First-principles data

the Boltzmann equation for a metal (r2SCAN, scaled by Ziman's formula, with PBEsol's spin-orbit correction) gives IrRh₃Sc₄ [I4/mmm, tetragonal] a ρph(77 K) from Ziman's formula (r2SCAN, with any SOC correction) of 0.97 μΩ cm.
the Boltzmann equation for a metal (r2SCAN, scaled by Ziman's formula, with PBEsol's spin-orbit correction) predicts that Sc₂AsTe [R-3m, rhombohedral] (spin-orbit: if heavy) has a ρph(77 K) from Ziman's formula (r2SCAN, with any SOC correction) of 3.62 μΩ cm.